DFT results

r2SCAN+rVV10 run on trigonal ordered Sn0.5Ge0.5As0.5P0.5 (P3m1, No. 156) finished: work function difference ΔΦ between the two faces of the monolayer = 0.03 eV, layer height h from lowest to highest nucleus = 4.90 angstrom, layer strain upon isolation from the bulk = -2.9 %, centre-to-centre layer separation in the crystal = 6.89 angstrom, minimum interlayer atom–atom distance = 3.13 angstrom